DFT results

crystal  space group  functional  ΔHf [eV atom⁻¹]  measured
ThAs2  P4/nmm  DFT-r2SCAN  -1.21  -
Ru2Tm2La3  C2/c  DFT-r2SCAN  -0.34  -
pilsenite (Bi4Te3)  -  r2SCAN+D4  -0.20  -
Hg2P2Se6  C2/m  r2SCAN+rVV10  -0.17  -
vacancy-ordered double perovskite PtRb2I6  -  vdW-DF-cx  -0.80  -
LaBO3  Pnma  DFT-r2SCAN  -3.34  -
CdGe11Se12  Pmc21  r2SCAN+rVV10  -0.26  -
NiS2O7  P21  r2SCAN+U  -1.45  -
Bi6NiLa12Se5  C2/m  DFT-r2SCAN  -1.57  -
WRu2Ir  Cmcm  DFT-r2SCAN  -0.24  -
BaCa2As2O8  R-3  DFT-HSE06  -2.34  -
TcZr3Y11NaO24  P1  DFT-r2SCAN  -3.58  -
GaZnNi2Ge2  R3m  DFT-r2SCAN  -0.21  -
AgBi2TaO10Te2  P-1  DFT-HSE06  -1.36  -
Al2Os2Hf  I4/mmm  DFT-r2SCAN  -0.73  -
CoSr2BON  P4/nmm  r2SCAN+rVV10  -1.47  -
Li2ZrO3  C2/m  DFT-r2SCAN  -2.92  Li2ZrO3 (C2/c): formation enthalpy -1757.3 kJ/mol (298 K)
NiHfCs2As2  P-4m2  r2SCAN+rVV10  -0.67  -
V2CrO4  P1  DFT-r2SCAN  -2.37  -
Ag2S  Cmcm  DFT-HSE06  -0.15  Ag2S (α): formation enthalpy -32.6 kJ/mol (298.15 K)
CoSc6Te2  P-62m  r2SCAN+rVV10  -0.71  -
Ca3N4  C2/m  DFT-r2SCAN  -0.73  -
Pd4LaBaRa2  P21/m  DFT-r2SCAN  -0.58  -
V17S32  R3m  DFT-r2SCAN  -1.06  -